Calculated properties

Calculations on Mo(NtBu)2(NMe2)2 adsorbed on Ru(0001), with a quarter layer of O in hcp hollows (2×2) (associative (non-dissociative) adsorption at 0.57 nm⁻²) with r²SCAN+rVV10 yield a deformation energy of the surface of 1.12 eV, an E_def(adsorbate) of 3.76 eV, an interaction energy of adsorbate and substrate frozen in their adsorbed geometries of -8.23 eV and an Ec^nl contribution to E_ads of -1.80 eV.
Calculations on atomic H adsorbed on α-cristobalite SiO2(101) with 4.9 single silanols per nm² (0.61 adsorbates per nm²) with r²SCAN+rVV10 yield a deformation energy of the surface of 0.00 eV, an interaction energy of adsorbate and substrate frozen in their adsorbed geometries of -0.08 eV, an Ec^nl contribution to E_ads of -0.04 eV, a ΔZPVE upon adsorption of 0.03 eV and a maximum harmonic frequency of the adsorbate of 201 cm^-1.
With r²SCAN+rVV10, we obtain for the SiCl4/β-Si3N4(0001) adsorption system with site densities of 6.0 per nm² for OH and 6.0 per nm² for NH (associative (non-dissociative) adsorption at 0.67 nm⁻²) (remark: the surface is metastable, as it has a lower form) a deformation energy of the surface of 0.00 eV, an E_def(adsorbate) of 0.00 eV, an interaction energy of adsorbate and substrate frozen in their adsorbed geometries of -0.41 eV, an Ec^nl contribution to E_ads of -0.29 eV, a ΔZPVE upon adsorption of 0.01 eV and a maximum harmonic frequency of the adsorbate of 617 cm^-1.
Calculations on trifluoroacetylacetone (enol) adsorbed on bare CoSi2(111), ending in a Si-Co-Si trilayer (associative (non-dissociative) adsorption at 0.91 nm⁻²) with r²SCAN+rVV10 (remark: distant slab atoms move, so it may depend on the cell's size) yield a deformation energy of the surface of 0.89 eV, an E_def(adsorbate) of 3.15 eV, an interaction energy of adsorbate and substrate frozen in their adsorbed geometries of -5.73 eV and an Ec^nl contribution to E_ads of -0.63 eV.
Calculations on GaMe3 adsorbed on Ge(100)-(2×1), with one OH and one H on each dimer, and every OH on the same side of the row (associative (non-dissociative) adsorption at 0.78 nm⁻²) with r²SCAN+rVV10 (remark: at best metastable, as a reacted form is lower in r2SCAN+rVV10) yield a deformation energy of the surface of 0.09 eV, an E_def(adsorbate) of 0.18 eV, an interaction energy of adsorbate and substrate frozen in their adsorbed geometries of -1.34 eV and an Ec^nl contribution to E_ads of -0.34 eV.
With r²SCAN+rVV10, we obtain for TaCl5 adsorbed on amorphous Al2O3 with 7.2 F per nm² (coverage 0.90 per nm², intact) (remark: one small patch, and a learned potential made the glass; the surface is metastable, as it has a lower form; a bond of the surface opens) a deformation energy of the surface of 6.91 eV, an E_def(adsorbate) of 2.73 eV, an interaction energy of adsorbate and substrate frozen in their adsorbed geometries of -11.13 eV, an Ec^nl contribution to E_ads of -0.42 eV, a ΔZPVE upon adsorption of 0.03 eV and a maximum harmonic frequency of the adsorbate of 504 cm^-1.
Calculations on RuCp2 adsorbed on bare NiSi(010), in the setting Pnma, whose b is the shortest axis (associative (non-dissociative) adsorption at 0.89 nm⁻²) with r²SCAN+rVV10 (remark: the thin slab distorts; the surface is metastable, as it has a lower form; at best metastable, as a reacted form is lower in r2SCAN+rVV10) yield a deformation energy of the surface of 0.01 eV, an E_def(adsorbate) of 0.06 eV, an interaction energy of adsorbate and substrate frozen in their adsorbed geometries of -0.87 eV and an Ec^nl contribution to E_ads of -0.58 eV.
Calculations on ZrCl4 adsorption on clean P4_2/mnm SnO2(110) (associative (non-dissociative) adsorption at 0.78 nm⁻²) with r²SCAN+rVV10 (remark: partly dissociated, with a bond stretched by over 18%; at best metastable, as a reacted form is lower in r2SCAN+rVV10) yield a deformation energy of the surface of 1.92 eV, an E_def(adsorbate) of 3.68 eV, an interaction energy of adsorbate and substrate frozen in their adsorbed geometries of -8.94 eV, an Ec^nl contribution to E_ads of -0.64 eV, a ΔZPVE upon adsorption of 0.04 eV and a maximum harmonic frequency of the adsorbate of 392 cm^-1.
With r²SCAN+rVV10, we obtain for Ta(NMe2)5 adsorbed on Si(100)-(2×1), with one Cl on each dimer atom (associative (non-dissociative) adsorption at 0.85 nm⁻²) (remark: the gap nearly closes, so it's sensitive to the cell and method) a deformation energy of the surface of 0.01 eV, an E_def(adsorbate) of 0.02 eV, an interaction energy of adsorbate and substrate frozen in their adsorbed geometries of -0.69 eV and an Ec^nl contribution to E_ads of -0.57 eV.
With r²SCAN+rVV10, we obtain for adsorbed HCl on amorphous Ta2O5 at an OH coverage of 4.7 groups per nm² (associative (non-dissociative) adsorption at 0.79 nm⁻²) (remark: one small patch, and a learned potential made the glass; the surface is metastable, as it has a lower form; at best metastable, as a reacted form is lower in r2SCAN+rVV10) a deformation energy of the surface of 0.05 eV, an E_def(adsorbate) of 0.03 eV, an interaction energy of adsorbate and substrate frozen in their adsorbed geometries of -0.56 eV, an Ec^nl contribution to E_ads of -0.16 eV, a ΔZPVE upon adsorption of 0.05 eV and a maximum harmonic frequency of the adsorbate of 2428 cm^-1.
Calculations on adsorbed SiF4 on the Si0.5Ge0.5(100)-2×1 surface with singly Cl-terminated dimers (one Cl per dimer atom) (associative (non-dissociative) adsorption at 0.82 nm⁻²) with r²SCAN+rVV10 (remark: one random arrangement of the alloy) yield a deformation energy of the surface of 0.00 eV, an E_def(adsorbate) of 0.00 eV, an interaction energy of adsorbate and substrate frozen in their adsorbed geometries of -0.19 eV, an Ec^nl contribution to E_ads of -0.13 eV, a ΔZPVE upon adsorption of 0.01 eV and a maximum harmonic frequency of the adsorbate of 1023 cm^-1.
Calculations on SiH3 adsorbed on bare cubic TaN(100), distorted (coverage 0.65 per nm², intact) with r²SCAN+rVV10 (remark: the thin slab distorts; the surface is metastable, as it has a lower form; at best metastable, as a reacted form is lower in r2SCAN+rVV10) yield a deformation energy of the surface of 0.51 eV, an E_def(adsorbate) of 0.45 eV, an interaction energy of adsorbate and substrate frozen in their adsorbed geometries of -3.93 eV, an Ec^nl contribution to E_ads of -0.22 eV, a ΔZPVE upon adsorption of 0.11 eV and a maximum harmonic frequency of the adsorbate of 2144 cm^-1.
With r²SCAN+rVV10, we obtain for hexafluoroacetylacetone (enol) adsorbed on bare amorphous InGaZnO4 (associative (non-dissociative) adsorption at 0.86 nm⁻²) (remark: one small patch, and a learned potential made the glass; at best metastable, as a reacted form is lower in r2SCAN+rVV10; a bond of the surface opens) a deformation energy of the surface of 3.21 eV, an E_def(adsorbate) of 2.83 eV, an interaction energy of adsorbate and substrate frozen in their adsorbed geometries of -8.28 eV and an Ec^nl contribution to E_ads of -0.48 eV.
With r²SCAN+rVV10, we obtain for SiHMe3 adsorbed on TiN(111), with a full layer of O in the places of the next N, and H on one O in three (associative (non-dissociative) adsorption at 1.08 nm⁻²) (remark: an idealized termination) a deformation energy of the surface of 0.00 eV, an E_def(adsorbate) of 0.04 eV, an interaction energy of adsorbate and substrate frozen in their adsorbed geometries of -0.55 eV and an Ec^nl contribution to E_ads of -0.33 eV.
Calculations on the CO2 + clean bixbyite In2O3(111) system (associative (non-dissociative) adsorption at 0.56 nm⁻²) with r²SCAN+rVV10 yield a deformation energy of the surface of 0.72 eV, an E_def(adsorbate) of 2.52 eV, an interaction energy of adsorbate and substrate frozen in their adsorbed geometries of -4.06 eV, an Ec^nl contribution to E_ads of -0.19 eV, a ΔZPVE upon adsorption of 0.05 eV and a maximum harmonic frequency of the adsorbate of 1806 cm^-1.
With r²SCAN+rVV10, we obtain for the N2O adsorption complex on clean Ti(0001) (associative (non-dissociative) adsorption at 0.84 nm⁻²) (remark: the slab's magnetism is unchecked; the slab's magnetism is probably much exaggerated; at best metastable, as a reacted form is lower in r2SCAN+rVV10) a deformation energy of the surface of 0.50 eV, an E_def(adsorbate) of 3.86 eV, an interaction energy of adsorbate and substrate frozen in their adsorbed geometries of -9.14 eV, an Ec^nl contribution to E_ads of -0.23 eV, a ΔZPVE upon adsorption of -0.02 eV and a maximum harmonic frequency of the adsorbate of 1161 cm^-1.
Calculations on HfCl4 on unpassivated ZrN(100) (associative (non-dissociative) adsorption at 0.73 nm⁻²) with r²SCAN+rVV10 yield a deformation energy of the surface of 0.60 eV, an E_def(adsorbate) of 2.95 eV, an interaction energy of adsorbate and substrate frozen in their adsorbed geometries of -8.46 eV, an Ec^nl contribution to E_ads of -0.68 eV, a ΔZPVE upon adsorption of 0.03 eV and a maximum harmonic frequency of the adsorbate of 299 cm^-1.
With r²SCAN+rVV10, we obtain for Hf(NMe2)4 adsorbed on Ir(111), with a quarter layer of O in fcc hollows (2×2) (coverage 0.98 per nm², intact) a deformation energy of the surface of 0.74 eV, an E_def(adsorbate) of 3.18 eV, an interaction energy of adsorbate and substrate frozen in their adsorbed geometries of -7.67 eV and an Ec^nl contribution to E_ads of -1.53 eV.
With r²SCAN+rVV10, we obtain for SiMe3(NHSiMe3) adsorbed on bare anatase TiO2(101) (associative (non-dissociative) adsorption at 0.52 nm⁻²) a deformation energy of the surface of 0.35 eV, an E_def(adsorbate) of 0.71 eV, an interaction energy of adsorbate and substrate frozen in their adsorbed geometries of -2.16 eV and an Ec^nl contribution to E_ads of -0.68 eV.
With r²SCAN+rVV10, we obtain for NH2 adsorption on chlorinated monoclinic HfO2(-111) bearing 2.3 μ1-Cl and 6.9 μ2-Cl per nm² (associative (non-dissociative) adsorption at 0.76 nm⁻²) a deformation energy of the surface of 0.58 eV, an E_def(adsorbate) of 0.05 eV, an interaction energy of adsorbate and substrate frozen in their adsorbed geometries of -1.46 eV, an Ec^nl contribution to E_ads of -0.16 eV, a ΔZPVE upon adsorption of 0.17 eV and a maximum harmonic frequency of the adsorbate of 3532 cm^-1.
Calculations on HfCp2Me2 adsorbed on Mo(110), with half a layer of O in threefold hollows (2×1) (associative (non-dissociative) adsorption at 0.89 nm⁻²) with r²SCAN+rVV10 (remark: at best metastable, as a reacted form is lower in r2SCAN+rVV10) yield a deformation energy of the surface of 0.15 eV, an E_def(adsorbate) of 1.34 eV, an interaction energy of adsorbate and substrate frozen in their adsorbed geometries of -2.87 eV and an Ec^nl contribution to E_ads of -0.78 eV.
With r²SCAN+rVV10, we obtain for H2O adsorbed on the hydroxylated (0001) surface of wurtzite ZnO with 5.6 bridging OH per nm² (associative (non-dissociative) adsorption at 0.92 nm⁻²) (remark: the slab has an unscreened polarization field; a bond of the surface opens) a deformation energy of the surface of 0.77 eV, an E_def(adsorbate) of 0.10 eV, an interaction energy of adsorbate and substrate frozen in their adsorbed geometries of -2.03 eV, an Ec^nl contribution to E_ads of -0.09 eV, a ΔZPVE upon adsorption of 0.12 eV and a maximum harmonic frequency of the adsorbate of 3131 cm^-1.
With r²SCAN+rVV10, we obtain for SiMe3(NMe2) adsorbed on bare β-Ga2O3(010) (coverage 0.73 per nm², intact) (remark: the surface is metastable, as it has a lower form) a deformation energy of the surface of 0.56 eV, an E_def(adsorbate) of 0.34 eV, an interaction energy of adsorbate and substrate frozen in their adsorbed geometries of -2.98 eV and an Ec^nl contribution to E_ads of -0.54 eV.
With r²SCAN+rVV10, we obtain for SiH(NMe2)3 adsorbed on a free monolayer of MoS2, with one top S in 16 missing (associative (non-dissociative) adsorption at 0.72 nm⁻²) (remark: the gap nearly closes, so it's sensitive to the cell and method) a deformation energy of the surface of 0.00 eV, an E_def(adsorbate) of 0.01 eV, an interaction energy of adsorbate and substrate frozen in their adsorbed geometries of -0.67 eV and an Ec^nl contribution to E_ads of -0.52 eV.